First-principles data

According to HSE06, a substitutionally disordered alloy of Mo(S₁₋ₓTeₓ)₂ (x = 0.6335) (space group P6₃/mmc) has a gaps to the conduction edge at other points (K) of 1.44 eV. According to HSE06, a substitutionally disordered alloy of Ba₃V₁.₅As₀.₅O₈ (space group R3̄m) has a gaps to the conduction edge at other points (near k = (0.42, 0, 0.93)) of 5.52 eV and a gaps to the conduction edge at other points (Γ) of 5.70 eV. According to HSE06, a substitutionally disordered alloy of GaP₁₋ₓAsₓ (x = 0.625) (space group P6₃mc) has a gaps to the conduction edge at other points (near k = (0.45, 0, 0.33)) of 1.89 eV and a gaps to the conduction edge at other points (M) of 2.01 eV. At the HSE06 level, a substitutionally disordered alloy of Ba₄Nb₁.₇₅Ta₀.₂₅O₉ (space group P6₃/m) shows a gaps to the conduction edge at other points (Γ) of 5.45 eV.